First-principles data

monoclinic Mg2N6Ta2Ti [C2/m, No. 12]
functional: r2SCAN
formation energy per atom: -1.31 eV/atom

orthorhombic Mn2Rh [Pnma, No. 62]
functional: r2SCAN
formation energy per atom: -0.39 eV/atom

Nb2Cu3Al [P63/mmc]
functional: r2SCAN
formation energy per atom: -0.15 eV/atom

tetragonal Cu2Se4Ta [P-42m, No. 111]
functional: r2SCAN+rVV10
formation energy per atom: -0.49 eV/atom

monoclinic Ce2Cs3Te6Tl [C2/m, No. 12]
functional: r2SCAN+rVV10
formation energy per atom: -1.29 eV/atom

monoclinic IO8P2Rb [C2/m, No. 12]
functional: r2SCAN
formation energy per atom: -1.68 eV/atom

SnN2Se2 [C2/m]
functional: r2SCAN+rVV10
formation energy per atom: -0.27 eV/atom

orthorhombic CoLa2Mg4Rh [Amm2, No. 38]
functional: r2SCAN
formation energy per atom: -0.24 eV/atom

EuBe2P2 [P-3m1]
functional: r2SCAN
formation energy per atom: -0.85 eV/atom

orthorhombic AuBaLaS2Te [Cmcm, No. 63]
functional: r2SCAN+rVV10
formation energy per atom: -1.73 eV/atom

rhombohedral La3Sc3Se8Y [R-3m, No. 166]
functional: r2SCAN+rVV10
formation energy per atom: -2.10 eV/atom

cubic Mo5W3 [Im-3m, No. 229]
functional: r2SCAN
formation energy per atom: 0.00 eV/atom

trigonal Br6NpZn [P-31m, No. 162]
functional: r2SCAN+rVV10
formation energy per atom: -1.34 eV/atom

monoclinic AcBBaS4 [P21/m, No. 11]
functional: r2SCAN
formation energy per atom: -1.85 eV/atom

Ba2Rh5As4 [Fmmm]
functional: r2SCAN
formation energy per atom: -0.75 eV/atom

Rb2Ca2US6 [C2/m]
functional: r2SCAN+rVV10
formation energy per atom: -1.83 eV/atom

orthorhombic CoCr2NiTa2 [Amm2, No. 38]
functional: r2SCAN
formation energy per atom: -0.06 eV/atom

monoclinic AmO8P2Sn [C2/m, No. 12]
functional: r2SCAN
formation energy per atom: -2.46 eV/atom

monoclinic Sn4Ti3Zr2 [P21/c, No. 14]
functional: r2SCAN
formation energy per atom: -0.51 eV/atom

cubic AlFeIrRu [F-43m, No. 216]
functional: r2SCAN
formation energy per atom: -0.56 eV/atom

orthorhombic CaRhSr3 [Ima2, No. 46]
functional: r2SCAN
formation energy per atom: -0.18 eV/atom

triclinic C12H11NO3 [P-1, No. 2]
functional: r2SCAN+rVV10
formation energy per atom: -0.23 eV/atom

TiFeRhIn [F-43m]
functional: r2SCAN
formation energy per atom: -0.38 eV/atom

rhombohedral Au12Cu5Sr2 [R-3m, No. 166]
functional: r2SCAN
formation energy per atom: -0.28 eV/atom

rhombohedral Cd3Cl8Mg [R-3m, No. 166]
functional: r2SCAN+rVV10
formation energy per atom: -1.62 eV/atom

orthorhombic Ca6Ni2Sr [Immm, No. 71]
functional: r2SCAN
formation energy per atom: 0.05 eV/atom

Zr4CuGe [P4/mcc]
functional: r2SCAN
formation energy per atom: -0.43 eV/atom

orthorhombic Br4K2Sr [Pbam, No. 55]
functional: r2SCAN+rVV10
formation energy per atom: -2.17 eV/atom

monoclinic NaO6RhSi2 [C2/c, No. 15]
functional: r2SCAN
formation energy per atom: -2.35 eV/atom

orthorhombic BNi2O6V [Pnma, No. 62]
functional: r2SCAN+U
formation energy per atom: -2.02 eV/atom

tetragonal Ba2Cu3F2O4 [I4/mmm, No. 139]
functional: r2SCAN+U
formation energy per atom: -2.11 eV/atom

orthorhombic Ag2SSe2Te [Cmc21, No. 36]
functional: r2SCAN+rVV10
formation energy per atom: -0.02 eV/atom